mBJ gives wolframite-type GaTaO4 (P2/c) (under biaxial strain of +2% in the (001) plane) a theoretical smallest direct gap of 5.250 eV.
In experiments on WS2 (R3m), the smallest direct gap is 2.06 eV (3R, 77 K, A exciton transition energy, exciton binding not added). HSE06+D3 gives 3R-WS2 (R3m) a theoretical smallest direct gap of 2.423 eV.